First-principles data

| formula | symmetry | system | functional | formation energy [eV] |
|---|---|---|---|---|
| SZO | Pnma | neutral Sr-site vacancy (V_Sr), μ_Sr at the Sr-rich limit | r2SCAN meta-GGA | 9.81 |
| manganese tetraboride | Pnnm | neutral B-site vacancy (V_B), Wyckoff site 4g, x = 0.23, y = 0.68, z = 0, boron-rich environment | r2SCAN meta-GGA | 1.36 |